1. Sc3ZnN in Cmcm: r²SCAN volume 17.0 Å3/atom
2. VWO5 in Cm: r²SCAN largest atomic spin magnetic moment 0.931 μ_B
3. CsErSe2 in R-3m, at the lattice parameters of CsErS2: PBEsol largest atomic spin magnetic moment 2.722 μ_B
4. SrCa5Pt3Li3 in Cm, at 2 GPa: r²SCAN (remark: doubtful: the average over energy may be far from the value at the Fermi level itself, and can even change the other way) D(E) averaged from about 0.4 eV below to about 0.4 eV above E_F 0.519 states/eV per atom
5. FeAgO4 in I-4, +1.6% equibiaxial strain in (100): r²SCAN net spin moment 0.18 μ_B/atom
6. K2NiF4-type dicalcium germanate in I4/mmm, -0.75% equibiaxial strain in (100): HSE06 onset of the high-absorption region (α ≥ 10/μm) 6.632 eV, 589 nm reflectivity 8.606 %, RI at 589 nm 1.830, imaginary part of the refractive index at 589 nm 0.000, RI at 193 nm 2.189, imaginary part of the refractive index at 193 nm 0.115
7. Ba4PtLi in C2/m: PET-OMat-S (machine-learned potential) volume 51.2 Å3/atom
8. Al2PN in Amm2: r²SCAN onset of the high-absorption region (α ≥ 10/μm) 2.737 eV, 589 nm reflectivity 25.24 %, RI at 589 nm 2.980, imaginary part of the refractive index at 589 nm 0.324, RI at 193 nm 2.310, imaginary part of the refractive index at 193 nm 2.516
9. Zr5S4 in I4/m, at 10 gigapascals: PET-OMat-S (machine-learned potential) volume 18.6 Å3/atom
10. MnAu3Ga in P21/m, non-spin-polarized: HSE06 D(E) averaged from about 0.2 eV below to about 0.2 eV above E_F 0.300 states/eV per atom, ΔE vs. FM start 4112 meV per Mn atom
11. YCo2Mg3 in P6/mmm: HSE06 volume 19.6 Å3/atom
12. Mn2Ga5 in P4/mbm, +1.2% equibiaxial strain in (110): PBEsol (remark: doubtful) strain energy per atom 3.437 meV atom⁻¹